Calculated properties

| crystal | space group | functional | avg. distance from Si to its 4 NNs [Å] | avg. distance from Ge to its 4 NNs [Å] |
|---|---|---|---|---|
| Ca2Mg2Si3Ge3 | Pm | r²SCAN | 2.503 | 2.550 |